Calculated properties

ferroelectric ZrO2 (space group Pca2_1) doped with aluminum at 12.5% of the cation sites in clusters of neighboring atoms and compensated by vacancies at 3.12% of the oxygen sites, no applied stress, Zr28Al4O62 supercell, polarity inversion in 32 f.u. via the lowest-energy unconstrained route found / r2SCAN+rVV10 (remark: not checked against measurements) / ferroelectric switching barrier: 28.9 meV per formula unit